Calculated properties

keatite (SiO₂) ([001], [110] shear strain component = +1.2%) was studied in PET-OMat-S (machine-learned potential), where its strain energy equals 0.159 meV/atom and its tangential stress equals 0.331 GPa.
Zn₂ScSbO₆ [R3, no. 146] was studied in WC (remark: doubtful), where its reciprocal of the direction-averaged inverse hole effective mass equals 3.657 m₀.
Within DFT-PBEsol, CdLi₂Si [F4̄3m, no. 216] (remark: without LO-TO splitting) is found to have a highest optical phonon frequency at Γ of 347 1/cm.
Cd₃PbS₂Se₂ [R3m, no. 160] was studied in DFT-PBEsol, where its calculated band-gap energy equals 0.98 eV.
GaBSbAs [Pmm2] was studied in WC, where its density of states within about 0.2 eV of the Fermi energy equals 0.049 states/eV per atom.
Within DFT-PBEsol, MnCo5Ga2 [I4/mmm] (+2% biaxial strain in the (110) plane, other dimensions held) is found to have a mean nearest-neighbour distance of 2.470 Å, a shortest bond length from Ga to its first coordination sphere of 2.517 Å and a distance from gallium to the furthest atom in its first coordination sphere of 2.518 Å.
Within HSE06+D3(BJ), Zr₂TiHfO₈ [C2, no. 5] is found to have a calculated band-gap energy of 4.71 eV.
TiNaSe₄ [P2₁/c, no. 14] ((010) biaxial strain, ε = +3%) was studied in DFT-HSE06, where its calculated smallest valence-to-conduction band gap at the same k-point equals 1.893 eV, its strain energy equals 7.220 meV/atom and its average in-plane stress (tensile positive) equals 1.483 GPa.
ZnAgSbO₄ [I4̄, no. 82] was studied in DFT-HSE06, where its mean atomic volume equals 17.0 Å³/atom.
Within DFT (LDA), ZnCu₃Ca₂ [R3̄m, no. 166] (remark: doubtful: it includes the strain energy of another functional's geometry) is found to have a heat of formation of -0.14 eV per atom.
Within DFT-r2SCAN, PtIrNiSi3 [Pm] is found to have a mean atomic volume of 13.2 Å³/atom.
Within MS-PBEl, W₄Ti₅ [P3̄m1, no. 164] (remark: doubtful: it includes the strain energy of another functional's geometry) is found to have a heat of formation of 0.05 eV per atom.
Co₂RhMgC [P4/mmm, no. 123] was studied in DFT-HSE06 (remark: doubtful: it includes the strain energy of another functional's geometry), where its heat of formation equals -0.18 eV per atom.
Si3Ge2Sn [I-4m2] was studied in LAK, where its reciprocal of the direction-averaged inverse hole effective mass equals 0.163 m₀.
WMg₃N₄ [C2/m, no. 12] ((001) biaxial strain, ε = +1%) was studied in RS-DDH, where its calculated band-gap energy equals 3.47 eV.
CS₂ [P4₂/mnm, no. 136] was studied in HSE06+D3 (remark: doubtful), where its reciprocal of the direction-averaged inverse hole effective mass equals 1.134 m₀.